Formula & Symmetry & Case & Functional & Remark & Result \\
\hline
ordered PbS0.8Se0.2 & C2/m, #12 & - & revTPSS & doubtful: it includes the strain energy of another functional's geometry & E_f -0.6 eV per atom \\
vacancy-ordered double perovskite Rb2SnBr6 & Fm-3m & (111) surface, 12.3 Å film & PW91 & doubtful: it includes the strain energy of another functional's geometry & γ_surf 0.1 J/m2 \\
HfTiBN & R3m & - & DFT (PBE) & - & unit-cell edge length a 3.190 Å; c-axis lattice parameter 15.92 Å \\
LaYO3 & P3m1 & (11-20) surface, 7.6 Å film & DFT (PBEsol) & - & γ_surf 1.2 J/m2 \\
ordered Ta0.5Nb0.5Al3 & Cmmm, #65 & - & DFT (PBEsol) & - & electronic DOS in a window of about ±0.4 eV centered on the Fermi energy 0.168 states/eV per atom \\
HfWO4(010) slab & Cmmm, #65 & 13.9 Å thick layer & DFT (PBEsol) & - & vacuum work function 3.7 eV \\
SnGeH & - & 2D form, F substituted for the outermost H atoms & PBE+SOC & doubtful: so small a gap may close between the k-points & calculated VBM–CBM gap 0.1 eV \\
ordered Hf0.5Zr0.5O2(001) slab & P21, #4 & 15.7 Å thick layer & DFT (PBEsol) & - & conduction band minimum below the vacuum level 1.5 eV \\